{"compound": "AlB2-type YB2", "space_group": "P6/mmm", "method": "PBEsol+SOC", "DOS within ~0.4 eV of EF [states/eV per atom]": 0.345}
{"compound": "HfNbSi", "space_group": "Ima2", "method": "DFT-PBEsol", "DOS within ~0.4 eV of EF [states/eV per atom]": 0.555}
{"compound": "Y3CdN", "space_group": "P4/mmm", "method": "DFT-PBEsol", "volume per atom [Å3/atom]": 21.6}
{"compound": "calcium oxide", "method": "TASK", "calculated energy band gap [eV]": 5.26, "expt.": "band gap = 6.9 eV (rocksalt)"}
{"compound": "MgNbFe2", "space_group": "Fm-3m", "method": "RPA@PBEsol", "remark": "doubtful: it includes the strain energy of another functional's geometry", "formation energy per atom [eV atom⁻¹]": 0.13}
{"compound": "TlSnBi", "space_group": "P3m1", "method": "mBEEF", "DOS within ~0.4 eV of EF [states/eV per atom]": 0.482}
{"compound": "NbMoSe4", "space_group": "R3m", "system": "2 + 2 superlattice", "method": "r²SCAN+D3(BJ)", "volume per atom [Å3/atom]": 21.1}
{"compound": "VCoIrSi3", "space_group": "R3m", "system": "2:2 superlattice", "method": "vdW-DF-cx", "DOS within ~0.4 eV of EF [states/eV per atom]": 0.428}
{"compound": "zinc oxide", "method": "PET-OMat-S+D3(BJ) (machine-learned potential)", "compression modulus [GPa]": 136, "expt.": "bulk modulus = 138.9 GPa (zincite, polycrystal, 298 K, isothermal, 99% dense, ultrasonic interferometry)"}
{"compound": "RbK2Cu3P2", "space_group": "R-3m", "method": "DFT-HSE06", "harmonic mean of the directional hole effective masses [m_0]": 0.895}
{"compound": "Rb2Al2AsP", "space_group": "P2/m", "system": "1:1 superlattice", "method": "PET-OMat-S+D3(BJ) (machine-learned potential)", "formation energy per atom [eV atom⁻¹]": -0.44}
{"compound": "SnHgSe2", "system": "free-standing 2D crystal", "method": "PBEsol+D3", "remark": "doubtful", "conduction band minimum below the vacuum level [eV]": 4.42}